Calculated properties

the Fe2Co2PtNi (110) surface (space group P4/mmm) (8.2 Å film) was studied in DFT-PBEsol (remark: doubtful: it includes the strain energy of another functional's geometry), where its surface energy σ equals 2.5 J m-2. Within DFT (LDA), the RbAuO (110) surface (space group I4/mmm) (20.9 Å film) (remark: doubtful: it includes the strain energy of another functional's geometry) is found to have a surface energy σ of 0.4 J m-2. the rocksalt PbTe (001) surface (space group Fm-3m) (13.1 Å film) was studied in DFT (LDA) (remark: doubtful: it includes the strain energy of another functional's geometry), where its surface energy σ equals 0.3 J m-2. Within DFT-PBEsol, the NiSeS (001) surface (space group P2_1/c) (8.6 Å film) is found to have a surface energy σ of 0.4 J m-2. Within MEAM (force field), the CoMn (110) surface (space group Pm-3m) (6.0 Å film) is found to have a surface energy σ of 1.8 J m-2. the WPdSi (001) surface (space group Pnma) (14.9 Å film) was studied in DFT-PBE, where its surface energy σ equals 1.7 J m-2. Within r²SCAN+rVV10, the LiNiOS (11-20) surface (space group P3m1) (7.5 Å film) is found to have a surface energy σ of 1.3 J m-2. the AgInTe2 (11-20) surface (space group R-3m) (4.2 Å film) was studied in DFT-PBEsol, where its surface energy σ equals 0.3 J m-2. Within DFT-PBE, the WMo (010) surface (space group Cmmm) (4.5 Å film) is found to have a surface energy σ of 2.9 J m-2. Within PET-OMAD-S (machine-learned potential), the In2PAs (11-20) surface (space group R3m) (4.3 Å film) is found to have a surface energy σ of 0.5 J m-2. Within DFT-PBE, the KLaHf2O6 (100) surface (space group I-42m) (5.7 Å film) (remark: doubtful: it includes the strain energy of another functional's geometry) is found to have a surface energy σ of 1.0 J m-2. the In (10-10) surface (space group P6_3/mmc) (14.5 Å film) was studied in revPBE+D3(BJ), where its surface energy σ equals 0.7 J m-2. As measured, In (I4/mmm) has a mean surface energy of 0.63 J/m² (generally measured just below the melting point).